Computed values

According to r2SCAN ΔSCF on r2SCAN+rVV10 geometries, a Cl atom (bonded to 2 Ru of the surface) of reacted MoO2Cl2 (split into ClMoO2 (on O and Ru) and Cl (on Ru)) on (2×2)-O/Ru(0001) (0.25 ML, hcp hollow) (θ = 0.99 nm⁻²) (remark: its lab check passed, but had no case like this; other products may be lower) has a core-level Cl 2p3/2 binding energy (from the Fermi level, calibrated to one measured line) of 198.25 eV.

At the r2SCAN ΔSCF on r2SCAN+rVV10 geometries level, a Cl atom (in a molecule with no bond to the surface; bonded to Hf) of intact adsorbed HfCp2Cl2 on a-SiO2 functionalized with OH at 4.1 groups/nm² (θ = 0.69 nm⁻²) (remark: its lab check passed, but had no case like this; one small patch, and a learned potential made the glass; the surface is metastable, as it has a lower form) shows a core-level Cl 2p3/2 binding energy (from the vacuum level of the adsorbate-free surface, calibrated to one measured line) of 204.06 eV.

At the r2SCAN ΔSCF on r2SCAN+rVV10 geometries level, a Cl atom (bonded to Si of the surface) of reacted ClF3 (split into Cl (on Si) and 3 × F (on Si)) on clean Si(100)-p(2×2) with buckled dimers (θ = 0.85 nm⁻²) (remark: other products may be lower) shows a core-level Cl 2p3/2 binding energy (from the vacuum level of the adsorbate-free surface, calibrated to one measured line) of 203.96 eV.

According to r2SCAN ΔSCF on r2SCAN+rVV10 geometries, a Cl atom (bonded to Al of the surface) of reacted AlMe2Cl (split into C2H6Al (on Al and O) and Cl (on Al)) on bare non-crystalline Al2O3 (θ = 0.90 nm⁻²) (remark: its lab check passed, but had no case like this; one small patch, and a learned potential made the glass; other products may be lower) has a core-level Cl 2p3/2 binding energy (from the vacuum level of the adsorbate-free surface, calibrated to one measured line) of 204.33 eV.